r2SCAN+D3(BJ) predicts that ZrTiSe6 in P-1 (on the lattice of ZrTiTe6) has a calculated direct band gap of 1.063 eV.
HSEsol gives Nb₁₅Co in Cmmm an electronic density of states near the Fermi level (within about 0.4 eV) of 0.960 states/eV per atom.
DFT-HSE06 gives Y3Zn2Ga in P-3m1 an elastic modulus C33 of 136.6 GPa, an elastic modulus C44 of 33.17 GPa, a Voigt-Reuss-Hill Poisson ratio ν_VRH of 0.251, a polycrystalline longitudinal sound velocity of 4.568 km s⁻¹, a transverse elastic wave velocity in the polycrystal of 2.634 km s⁻¹ and a Debye characteristic temperature from elastic data of 306.3 K.
DFT-PBEsol gives RbAlP in C2/m a hole effective mass m_h* harmonically averaged over directions of 0.468 m₀.
MS0 predicts that Cs₂LiVI₆ in P3̄m1 has an electronic density of states near the Fermi level (within about 0.2 eV) of 0.506 states/eV per atom, a spin polarization near the Fermi level of 99.96 % and a highest spin moment of any atom of 2.028 Bohr magnetons.
DFT-PBEsol predicts that TlVF₈ in Amm2 (under uniaxial strain of -1% in the [001] direction) has a strain energy of 0.165 meV/atom and a uniaxial stress σ (positive in tension) of -0.240 GPa.
PET-OMAD-S (machine-learned potential) predicts that Nb₂GaC MAX phase in P6₃/mmc has a formation energy from the elements of -0.61 eV per atom.
DFT-HSE06 predicts that Pb₃P₄ in P4̄3m has a mean atomic volume of 27.1 Å³/atom.
PET-OMat-S (machine-learned potential) gives Cd₃HgZn₄Te₈ in R3m an elastic modulus C44 of 14.56 GPa, a Voigt-Reuss-Hill Poisson ratio ν_VRH of 0.310, a polycrystalline longitudinal sound velocity of 3.193 km s⁻¹, a transverse elastic wave velocity in the polycrystal of 1.676 km s⁻¹ and a Debye characteristic temperature from elastic data of 174.0 K.
r2SCAN+D3(BJ) predicts that Hf₆ZrTiAs₂ in P4/mmm has a formation energy from the elements of 0.09 eV per atom.
DFT (LDA) gives Ni₂AuIn in P4/mmm (biaxial ε_∥ = +1.5%, (100) plane) an electronic density of states near the Fermi level (within about 0.2 eV) of 0.334 states/eV per atom and a mean magnitude of the group velocity on the Fermi surface of 3.634 10⁵ m/s.
revTPSS predicts that TaNbWRu₃ in P4mm (remark: doubtful: it includes the strain energy of another functional's geometry) has a formation energy from the elements of -0.07 eV per atom.
DFT-PBEsol predicts that ScTa6Nb2 in P-3m1 (+1% uniaxial strain along [11-20]) has an electronic density of states near the Fermi level (within about 0.2 eV) of 1.250 states/eV per atom, a strain energy of 0.695 meV/atom and a uniaxial stress σ (positive in tension) of 1.274 GPa.
DFT-r2SCAN predicts that Fe₂Rh₅Si in Pbam has an electronic density of states near the Fermi level (within about 0.4 eV) of 0.505 states/eV per atom, a spin polarization near the Fermi level of 10.65 %, a Hill shear modulus of 105.0 GPa, a polycrystalline Young's modulus (Hill) of 274.3 GPa, a highest spin moment of any atom of 3.448 Bohr magnetons and a Voigt-Reuss-Hill Poisson ratio ν_VRH of 0.306.
DFT-r2SCAN predicts that Ba₄Au₂SbP in P2/m has a mean atomic volume of 39.0 Å³/atom.
mBEEF predicts that Rb₃PoF in Pm3̄m has a formation energy from the elements of -1.77 eV per atom.
Stillinger-Weber (force field) predicts that Cd₂Hg₂Zn₄SeS₇ in Pm (+4.5% [010]/[001] shear strain) has a strain energy of 3.598 meV/atom and a shear stress τ of 1.141 GPa.
PET-MAD-S 1.6 (machine-learned potential) gives Hg₂InGa₄ in C2/m a lowest ω_opt(Γ) (< 0 if imaginary) of 17.36 cm⁻¹.
SevenNet-l3i5 (machine-learned potential) gives RuCoNiAl3 in P-3m1 (P-3m1 order with 0% unlike pairs) a mean atomic volume of 12.4 Å³/atom.
DFT-r2SCAN predicts that Ti2TaMoC3 in P1 has a mean atomic volume of 11.8 Å³/atom.
rev-vdW-DF2 gives Pt₂Se₃ in Cmcm an optical reflectivity at a wavelength of 589 nm of 42.46 %, an extinction coefficient at 589 nm of 2.031, a RI at 193 nm of 1.548 and an extinction coefficient at 193 nm of 1.751.
DFT-PBEsol predicts that CaLa₂HfO₆ in P6̄m2 has a median energy of optical transitions of 7.726 eV.
DFT-PBEsol predicts that V₄C₂InSn in P6̄m2 (constrained to the V₄C₂SnGe lattice) has an electronic density of states near the Fermi level (within about 0.2 eV) of 0.647 states/eV per atom, a Hill shear modulus of 103.6 GPa, a polycrystalline Young's modulus (Hill) of 265.8 GPa, an elastic modulus C11 of 297.1 GPa, an elastic modulus C12 of 89.55 GPa and an elastic modulus C13 of 199.4 GPa.
mBJ gives Sr₃MoO₆ in C2/m (under an applied pressure of 20 GPa) a median energy of optical transitions of 9.318 eV.
DFT-PBEsol gives Ca₃AlNSb₂ in Immm a mean atomic volume of 22.5 Å³/atom.
DFT-HSE06 predicts that La₂Y₂PtCu₃ in Pmm2 (Pmm2-ordered, unlike-pair fraction 25%) has a calculated band gap of 0.00 eV.
EAM (force field) predicts that AgCu8 in C2/m (remark: without LO-TO splitting) has a highest-frequency Γ mode without LO–TO splitting of 235 cm⁻¹.
DFT (LDA) gives Cu₂MoTe₄ in I4̄2m (remark: doubtful: the gap is so narrow that the bands may be inverted) a hole effective mass m_h* harmonically averaged over directions of 0.386 m₀.
DFT (LDA) predicts that monoclinic Ag₂CO₃ (under uniaxial strain of +2% in the [001] direction) (remark: doubtful) has a hole effective mass m_h* harmonically averaged over directions of 1.282 m₀.
CHGNet 0.3.0 (machine-learned potential) gives B2Al5P7 in R3m a mean atomic volume of 17.9 Å³/atom.
DFT (LDA) predicts that MnIr₃Al₂ in P3̄m1 (FM configuration) has a magnetic moment per atom of 0.67 μB per atom.
DFT-r2SCAN predicts that NaAu₃HfTe₄ in P4̄3m (biaxial ε_∥ = +1.2%, (001) plane) has a mean atomic volume of 31.3 Å³/atom.